First-principles data

transition-state theory on rev-vdW-DF2//r2SCAN+rVV10 predicts that the reaction C4H9S* → C4H8 + SH* at a full inhibitor layer of butanethiol (bound by BuSH → C4H9S* + ½ H2; 5.6 per nm²) on clean Cu(110) surface (supercell area of 1.08 nm²) (remark: r2SCAN+rVV10 missed its lab check on layers' densities and losses; other bonds change too; with estimated vibrations) has an Arrhenius activation energy for the forward reaction (250 °C) of 1.50 eV and a log10 k_fwd (k_fwd in s⁻¹) at 250 °C of -0.9.
transition-state theory on optB88-vdW//r2SCAN+rVV10 gives the reaction C5H14NSi* → CH2* + C4H12NSi* at a full inhibitor layer of (dimethylamino)trimethylsilane (bound by SiMe3(NMe2) → SiC5H14N* + ½ H2; 2.0 per nm²) on clean W(110) surface (supercell area of 1.48 nm²) (remark: r2SCAN+rVV10 missed its lab check on layers' densities and losses; with estimated vibrations) an Arrhenius activation energy for the forward reaction (250 °C) of 0.23 eV, a log10 k_fwd (k_fwd in s⁻¹) at 250 °C of 10.2 and a log10 of the forward rate per site in s⁻¹ at 250 °C, ignoring the reverse reaction of 10.2.